First-principles data

amorphous Ga-Zn-O with Ga:Zn = 5:1, O atom (bonded to 3 Ga at 1.85 to 2.05 Å), pristine, quenched model 5
functional: HSE06 on r2SCAN geometries
remark: such values missed their lab check; a learned potential made the glass
NQCC C_Q for ¹⁷O: 5.94 MHz

amorphous indium gallium zinc oxide with an atomic ratio of In:Ga:Zn = 3:2:1, O atom (neighbours Ga at 1.88 Å (which has 3 O), Zn at 1.93 Å (4 O), In at 2.14 Å (6 O); 2.49 Å from the defect) at an O vacancy holding one H (charge -1; as H on metal; the missing O was bonded to 2 In and 2 Ga; nearest metals Ga at 1.6 Å, In at 2.1 Å, Ga at 2.2 Å, In at 2.8 Å and Zn at 3.4 Å)
functional: LAK on r2SCAN geometries
remark: such values missed their lab check; a learned potential made the glass; it may ionize in a larger cell; metals trap two of the electrons, and in HSE06 such forms are almost never as stable as charge +1
NQCC C_Q for ¹⁷O: 3.87 MHz
EFG asymmetry parameter η: 0.38

amorphous In-Zn-O with In:Zn = 1:3, O atom (bonded to 1 In and 3 Zn; 3.54 Å from the defect) at interstitial H (charge +1; as a hydroxyl; nearest metals Zn at 2.4 Å, Zn at 2.5 Å, In at 2.6 Å, In at 2.7 Å and In at 2.7 Å)
functional: LAK on r2SCAN geometries
remark: such values missed their lab check; a learned potential made the glass
NQCC C_Q for ¹⁷O: -1.18 MHz

amorphous In-Zn-O with In:Zn = 1:5, O atom (bonded to 4 Zn; 3.93 Å from the defect) at interstitial H (charge -1; as a hydroxyl; nearest metals Zn at 2.5 Å, Zn at 2.6 Å, Zn at 2.6 Å, Zn at 2.7 Å and In at 2.7 Å)
functional: HSE06 on r2SCAN geometries
remark: such values missed their lab check; a learned potential made the glass; it may ionize in a larger cell; metals trap two of the electrons, and in HSE06 such forms are almost never as stable as charge +1; includes a lasting rearrangement of the glass; the sign means little, as η is near 1
NQCC C_Q for ¹⁷O: 3.05 MHz

amorphous InGaZnO4, O atom (neighbours Ga at 1.84 Å (which has 4 O), Zn at 1.91 Å (4 O), Zn at 1.91 Å (4 O); 3.47 Å from the defect) at an O vacancy with one H 4.1 Å away (charge -1; as H on metal; the missing O was bonded to 2 Ga and 1 Zn; the metals nearest to the vacant site are In at 2.0 Å, In at 2.1 Å, In at 2.4 Å, Ga at 2.8 Å and Ga at 3.5 Å)
functional: r²SCAN
remark: such values missed their lab check; a learned potential made the glass; it may ionize in a larger cell; metals trap two of the electrons, and in HSE06 such forms are almost never as stable as charge +1
NQCC C_Q for ¹⁷O: 4.54 MHz
EFG asymmetry parameter η: 0.67

amorphous In-Ga-O with In:Ga = 2:1, O atom (of a hydroxyl; neighbours In at 2.24 Å (which has 5 O), In at 2.29 Å (6 O), In at 2.37 Å (6 O); H at 0.982 Å; 0.98 Å from the defect) at interstitial H (charge -1; as a hydroxyl; nearest metals In at 2.4 Å, In at 2.5 Å, In at 2.5 Å, In at 2.9 Å and Ga at 3.2 Å)
functional: r²SCAN
remark: such values missed their lab check; a learned potential made the glass; it may ionize in a larger cell; metals trap two of the electrons, and in HSE06 such forms are almost never as stable as charge +1; includes a lasting rearrangement of the glass; the sign means little, as η is near 1
NQCC C_Q for ¹⁷O: 4.57 MHz
EFG asymmetry parameter η: 0.95

amorphous indium gallium zinc oxide with an atomic ratio of In:Ga:Zn = 4:1:1, O atom (bonded to 4 In; 2.96 Å from the defect) at interstitial H (charge +1; as a hydroxyl; nearest metals In at 2.5 Å, In at 2.6 Å, In at 2.6 Å, In at 2.7 Å and Ga at 2.8 Å)
functional: HSE06 on r2SCAN geometries
remark: such values missed their lab check; a learned potential made the glass; the sign means little, as η is near 1
NQCC C_Q for ¹⁷O: 1.38 MHz

amorphous Ga-Zn-O with Ga:Zn = 1:1, O atom (bonded to 2 Ga and 1 Zn at 1.82 to 2.06 Å), pristine, quenched model 3
functional: r²SCAN
remark: such values missed their lab check; a learned potential made the glass
NQCC C_Q for ¹⁷O: 5.37 MHz
EFG asymmetry parameter η: 0.50

amorphous indium gallium zinc oxide with an atomic ratio of In:Ga:Zn = 1:2:1, O atom (bonded to 2 In and 2 Ga; 2.98 Å from the defect) at an O vacancy holding one H (charge -1; as H on metal; the missing O was bonded to 1 In, 1 Ga and 1 Zn; nearest metals Zn at 1.7 Å, Ga at 1.9 Å, In at 2.6 Å, Ga at 3.0 Å and Ga at 3.4 Å)
functional: HSE06 on r2SCAN geometries
remark: such values missed their lab check; a learned potential made the glass; it may ionize in a larger cell; metals trap two of the electrons, and in HSE06 such forms are almost never as stable as charge +1; the sign means little, as η is near 1
NQCC C_Q for ¹⁷O: -2.20 MHz

amorphous In-Zn-O with In:Zn = 1:2, O atom (bonded to 2 In and 2 Zn; 3.81 Å from the defect) at interstitial H (charge -1; as H on metal; nearest metals Zn at 1.6 Å, Zn at 1.8 Å, Zn at 2.5 Å, In at 2.9 Å and Zn at 3.3 Å)
functional: LAK on r2SCAN geometries
remark: such values missed their lab check; a learned potential made the glass; usually not the lowest form at this charge
NQCC C_Q for ¹⁷O: 1.83 MHz

amorphous indium gallium zinc oxide with an atomic ratio of In:Ga:Zn = 1:1:4, O atom (bonded to 2 In and 1 Zn; to 2 In and 2 Zn without the defect; 2.67 Å from the defect) at an O vacancy holding two H (charge +2; as one H on metal and a hydroxyl; the missing O was bonded to 1 In, 1 Ga and 2 Zn; nearest metals Ga at 1.9 Å, Zn at 2.0 Å, In at 2.6 Å, Ga at 3.3 Å and Zn at 3.5 Å)
functional: LAK on r2SCAN geometries
remark: such values missed their lab check; a learned potential made the glass; the structure isn't a minimum in HSE06
NQCC C_Q for ¹⁷O: 4.83 MHz

amorphous In-Ga-O with In:Ga = 3:1, O atom (bonded to 3 In and 1 Ga; 2.90 Å from the defect) at interstitial H (charge -1; as H on metal; nearest metals In at 1.8 Å, In at 2.0 Å, Ga at 2.9 Å, In at 3.1 Å and In at 3.3 Å)
functional: r²SCAN
remark: such values missed their lab check; a learned potential made the glass; usually not the lowest form at this charge
NQCC C_Q for ¹⁷O: 2.11 MHz
EFG asymmetry parameter η: 0.81

amorphous In-Ga-O with In:Ga = 1:2, O atom (bonded to 1 In and 3 Ga at 1.87 to 2.31 Å), pristine, quenched model 3
functional: HSE06 on r2SCAN geometries
remark: such values missed their lab check; a learned potential made the glass
NQCC C_Q for ¹⁷O: -3.24 MHz

amorphous In2O3, O atom (bonded to 4 In at 2.10 to 2.31 Å), defect-free, quenched sample 6
functional: HSE06 on r2SCAN geometries
remark: such values missed their lab check; a learned potential made the glass
NQCC C_Q for ¹⁷O: 2.18 MHz

amorphous indium gallium zinc oxide with an atomic ratio of In:Ga:Zn = 1:3:6, O atom (bonded to 4 Zn; 3.49 Å from the defect) at an O vacancy holding one H (charge -1; as H on metal; the missing O was bonded to 1 Ga and 3 Zn; nearest metals Zn at 1.5 Å, Ga at 1.7 Å, Zn at 2.0 Å, Zn at 2.3 Å and Ga at 3.4 Å)
functional: HSE06 on r2SCAN geometries
remark: such values missed their lab check; a learned potential made the glass; metals trap two of the electrons, and in HSE06 such forms are almost never as stable as charge +1
NQCC C_Q for ¹⁷O: 2.00 MHz

amorphous In-Ga-Zn oxide (In:Ga:Zn = 1:1:2), O atom (bonded to 1 In, 1 Ga and 1 Zn; 2.44 Å from the defect) at an O vacancy with one H 2.1 Å away (charge -1; as H on metal; the missing O was bonded to 2 Ga and 1 Zn; the metals nearest to the vacant site are Ga at 1.4 Å, Ga at 1.4 Å, Zn at 2.1 Å, In at 3.1 Å and Zn at 3.1 Å)
functional: HSE06 on r2SCAN geometries
remark: such values missed their lab check; a learned potential made the glass; metals trap two of the electrons, and in HSE06 such forms are almost never as stable as charge +1
NQCC C_Q for ¹⁷O: 5.42 MHz

amorphous In-Ga oxide (In:Ga = 1:5), O atom (bonded to 3 Ga; 3.42 Å from the defect) at interstitial H (charge +1; as a hydroxyl; nearest metals Ga at 2.5 Å, Ga at 2.6 Å, In at 2.8 Å, Ga at 2.8 Å and Ga at 2.8 Å)
functional: HSE06 on r2SCAN geometries
remark: such values missed their lab check; a learned potential made the glass; includes a lasting rearrangement of the glass
NQCC C_Q for ¹⁷O: 5.45 MHz

amorphous indium gallium zinc oxide with an atomic ratio of In:Ga:Zn = 2:1:2, O atom (bonded to 1 In and 3 Zn at 1.94 to 2.14 Å), pristine, quenched model 7
functional: r²SCAN
remark: such values missed their lab check; a learned potential made the glass
NQCC C_Q for ¹⁷O: -3.21 MHz
EFG asymmetry parameter η: 0.39

amorphous In-Ga-O with In:Ga = 1:1, O atom (bonded to 3 In and 1 Ga; 2.78 Å from the defect) at an O vacancy with one H 2.1 Å away (charge -1; as H on metal; the missing O was bonded to 2 In and 1 Ga; the metals nearest to the vacant site are Ga at 1.6 Å, In at 2.0 Å, In at 2.2 Å, In at 3.7 Å and Ga at 3.7 Å)
functional: LAK on r2SCAN geometries
remark: such values missed their lab check; a learned potential made the glass; it may ionize in a larger cell; metals trap two of the electrons, and in HSE06 such forms are almost never as stable as charge +1; the sign means little, as η is near 1
NQCC C_Q for ¹⁷O: -2.50 MHz

amorphous In-Ga-Zn oxide (In:Ga:Zn = 3:1:2), O atom (bonded to 3 In and 1 Ga; 3.76 Å from the defect) at interstitial H (charge -1; as a hydroxyl; nearest metals Zn at 2.6 Å, In at 2.8 Å, Ga at 2.8 Å, In at 2.8 Å and Zn at 2.9 Å)
functional: LAK on r2SCAN geometries
remark: such values missed their lab check; a learned potential made the glass; it may ionize in a larger cell; metals trap two of the electrons, and in HSE06 such forms are almost never as stable as charge +1
NQCC C_Q for ¹⁷O: -2.45 MHz

amorphous indium gallium zinc oxide with an atomic ratio of In:Ga:Zn = 1:4:1, O atom (bonded to 1 In, 2 Ga and 1 Zn; 2.44 Å from the defect) at an O vacancy holding one H (charge -1; as H on metal; the missing O was bonded to 1 In, 2 Ga and 1 Zn; nearest metals Ga at 1.7 Å, Zn at 2.1 Å, In at 2.3 Å, Ga at 2.6 Å and Ga at 3.4 Å)
functional: HSE06 on r2SCAN geometries
remark: such values missed their lab check; a learned potential made the glass; metals trap two of the electrons, and in HSE06 such forms are almost never as stable as charge +1; includes a lasting rearrangement of the glass; the sign means little, as η is near 1
NQCC C_Q for ¹⁷O: 1.75 MHz

non-crystalline Ga2O3, O atom (bonded to 3 Ga; to 4 Ga without the defect; 1.80 Å from the defect) at an O vacancy (charge +2; the missing O was bonded to 4 Ga; nearest metals Ga at 2.0 Å, Ga at 2.1 Å, Ga at 2.5 Å, Ga at 2.7 Å and Ga at 3.1 Å)
functional: LAK on r2SCAN geometries
remark: such values missed their lab check; a learned potential made the glass; the sign means little, as η is near 1
NQCC C_Q for ¹⁷O: 3.43 MHz

amorphous indium gallium zinc oxide with an atomic ratio of In:Ga:Zn = 3:1:1, O atom (bonded to 3 In and 1 Zn; to 3 In without the defect; 3.66 Å from the defect) at interstitial H (charge -1; as H on metal; nearest metals In at 1.9 Å, In at 2.0 Å, Zn at 2.7 Å, Ga at 2.9 Å and In at 3.4 Å)
functional: LAK on r2SCAN geometries
remark: such values missed their lab check; a learned potential made the glass; usually not the lowest form at this charge; the sign means little, as η is near 1
NQCC C_Q for ¹⁷O: 3.81 MHz

amorphous Ga-Zn-O with Ga:Zn = 1:5, O atom (neighbours Ga at 1.89 Å (which has 4 O), Zn at 1.92 Å (3 O), Zn at 2.06 Å (4 O), Zn at 2.29 Å (4 O); 2.72 Å from the defect) at an O vacancy (charge +2; the missing O was bonded to 1 Ga and 3 Zn; nearest metals Zn at 2.0 Å, Zn at 2.4 Å, Zn at 2.6 Å, Ga at 2.6 Å and Zn at 3.0 Å)
functional: LAK on r2SCAN geometries
remark: such values missed their lab check; a learned potential made the glass
NQCC C_Q for ¹⁷O: 2.91 MHz
EFG asymmetry parameter η: 0.65

amorphous indium gallium zinc oxide with an atomic ratio of In:Ga:Zn = 5:1:3, O atom (bonded to 2 In and 2 Zn; 3.04 Å from the defect) at interstitial H (charge +1; as a hydroxyl; nearest metals In at 2.6 Å, In at 2.6 Å, In at 2.7 Å, In at 2.7 Å and In at 2.8 Å)
functional: LAK on r2SCAN geometries
remark: such values missed their lab check; a learned potential made the glass
NQCC C_Q for ¹⁷O: 2.98 MHz

amorphous Ga-Zn-O with Ga:Zn = 1:2, O atom (bonded to 2 Ga and 1 Zn; 2.88 Å from the defect) at an O vacancy (charge 0; the missing O was bonded to 3 Ga and 1 Zn; nearest metals Ga at 1.6 Å, Ga at 1.7 Å, Ga at 2.1 Å, Zn at 2.4 Å and Ga at 3.1 Å)
functional: HSE06 on r2SCAN geometries
remark: such values missed their lab check; a learned potential made the glass
NQCC C_Q for ¹⁷O: 5.76 MHz

amorphous In-Ga-Zn oxide (In:Ga:Zn = 2:3:1), O atom (bonded to 2 In and 1 Ga; 2.82 Å from the defect) at interstitial H (charge -1; as a hydroxyl; nearest metals Ga at 2.3 Å, In at 2.8 Å, In at 2.8 Å, In at 2.9 Å and Ga at 2.9 Å)
functional: r²SCAN
remark: such values missed their lab check; a learned potential made the glass; metals trap two of the electrons, and in HSE06 such forms are almost never as stable as charge +1; includes a lasting rearrangement of the glass
NQCC C_Q for ¹⁷O: 4.13 MHz
EFG asymmetry parameter η: 0.66

amorphous In-Zn oxide (In:Zn = 5:1), O atom (bonded to 4 In at 2.14 to 2.35 Å), defect-free, quenched sample 7
functional: r²SCAN
remark: such values missed their lab check; a learned potential made the glass
NQCC C_Q for ¹⁷O: 3.54 MHz
EFG asymmetry parameter η: 0.32

amorphous In-Zn-O with In:Zn = 2:1, O atom (bonded to 4 In; 3.95 Å from the defect) at an O vacancy (charge 0; the missing O was bonded to 2 In and 1 Zn; nearest metals In at 1.5 Å, In at 1.9 Å, Zn at 2.1 Å, Zn at 3.6 Å and In at 3.6 Å)
functional: r²SCAN
remark: such values missed their lab check; a learned potential made the glass; includes a lasting rearrangement of the glass
NQCC C_Q for ¹⁷O: 2.57 MHz
EFG asymmetry parameter η: 0.41

amorphous In-Ga-Zn oxide (In:Ga:Zn = 2:1:3), O atom (bonded to 4 Zn; 3.47 Å from the defect) at an O vacancy (charge +2; the missing O was bonded to 2 In and 1 Zn; nearest metals Zn at 2.3 Å, In at 2.3 Å, In at 2.8 Å, In at 3.1 Å and In at 3.2 Å)
functional: LAK on r2SCAN geometries
remark: such values missed their lab check; a learned potential made the glass
NQCC C_Q for ¹⁷O: -2.11 MHz

amorphous indium gallium zinc oxide with an atomic ratio of In:Ga:Zn = 5:1:6, O atom (bonded to 2 In and 2 Zn; 3.89 Å from the defect) at an O vacancy holding one H (charge +1; as H on metal; the missing O was bonded to 3 In; nearest metals In at 2.1 Å, In at 2.3 Å, In at 2.5 Å, Zn at 3.4 Å and In at 3.5 Å)
functional: LAK on r2SCAN geometries
remark: such values missed their lab check; a learned potential made the glass
NQCC C_Q for ¹⁷O: 6.00 MHz

amorphous Ga-Zn-O with Ga:Zn = 2:1, O atom (bonded to 2 Ga and 1 Zn; 1.97 Å from the defect) at interstitial H (charge +1; as a hydroxyl; nearest metals Ga at 2.4 Å, Zn at 2.4 Å, Ga at 2.6 Å, Ga at 3.1 Å and Ga at 3.3 Å)
functional: HSE06 on r2SCAN geometries
remark: such values missed their lab check; a learned potential made the glass
NQCC C_Q for ¹⁷O: -4.90 MHz